Calculated properties

LDA gives wurtzite Si0.5Ge0.5 (-2.4% [0001] uniaxial strain) a calculated smallest direct gap of 0.345 eV. PBE+U gives CrBa3O4F (I4/mcm, #140) a formation energy of -2.95 eV per atom. PBEsol predicts that Co6PtNi intermetallic (P-6m2, #187) (-1.6% [0001] uniaxial strain) has a volume of 11.0 Å³ per atom. r²SCAN gives rhenium molybdenum oxide (ReMoO6) (P2/m, #10) a formation energy of -1.86 eV per atom. r²SCAN gives hafnium niobium nitride (HfNbN2) (Cm, #8) a lattice constant a of 16.36 Å, a lattice constant b of 3.142 Å, a lattice constant c of 5.505 Å, a density of 11.14 g/cm³, a mean distance to the nearest neighbour of 2.205 Å and a β of the conventional cell of 108.8 °. GFN1-xTB (tight binding) predicts that ordered Sn0.375Si0.125Ge0.5 (Cm, #8) (-2.25% [010] uniaxial strain) has an energy relative to the unstrained cell of 2.492 meV/atom and a uniaxial stress, positive in tension of -1.210 GPa. PBEsol gives ScGaN2 (P4/mmm) a volume of 10.5 Å³ per atom. PBEsol predicts that potassium lanthanum ruthenium oxide (KLaRuO4) (I4mm, #107) (+3% isotropic strain within the (001) plane) has a calculated band gap of 0.00 eV.